1. GaN, phosphorus substitutional on nitrogen adjacent to hydrogen at an interstitial site (P_N–Hᵢ), charge state -1, Cs symmetry: HSE06 at r2SCAN's lattice d_min(H–Ga) at the defect 1.639 Å